First-principles data

r2SCAN+rVV10 run on RuCp2 adsorbate on the bare Nb(110) surface, associative (non-dissociative) adsorption at 0.81 nm⁻² (remark: partly dissociated, with a bond stretched by over 18%) finished: shortest adsorbate–surface Ru–Nb distance = 2.60 angstrom, shortest adsorbate–surface C–Nb distance = 2.27 angstrom, largest change in Ru-C bond length on adsorption = 2.076 angstrom, largest-magnitude change in C-C bond length on adsorption (signed) = 0.111 angstrom, largest change in C-H bond length on adsorption = 0.026 angstrom